Computed values

We ran the Bethe-Salpeter equation (on r2SCAN's bands, from G0W0's gap) on Be(OH)F (space group Pmn21) (gap: G0W0) and found that its calculated first bright exciton energy (based on the G0W0 gap) is 10.67 eV.